PBEsol run on HfNbVTiSi8 (No. 8), (1+1) SL finished: mean distance from Nb to its 10 nearest neighbours = 2.678 Å, mean distance from V to its 10 nearest neighbours = 2.622 Å